Simulation summary

compound	space group	theory	elastic shear modulus [GPa]	Young's modulus of elasticity [GPa]	measured
melilite-type Eu2MnO7Si2	-	r²SCAN	36	95	-
monoclinic AsFeO4	-	r2SCAN+rVV10	39	102	-
SmTiCo11	Imm2	r²SCAN	70	185	-
rhombohedral Sn2Te3	R-3m, No. 166	r²SCAN	7	18	-
Y5Zn2	C2/c	r²SCAN	15	40	-
Cs2RuO4	Pnma	r2SCAN+rVV10	12	32	-
MnSnF4	P-1	r2SCAN+U	24	55	-
orthorhombic CuInLa2S5	Pnma, No. 62	r²SCAN	36	94	-
Cd5SeS4	I-4m2	r2SCAN+rVV10	16	43	-
ThZn12	I4/mmm	r²SCAN	61	152	-
orthorhombic CaLiSb	Pnma, No. 62	r2SCAN+rVV10	31	73	-
AlB2-type TiB2	P6/mmm	PBEsol	269	604	shear modulus 241 GPa (ceramic, ultrasonic velocity), Young's modulus 550 GPa (C32)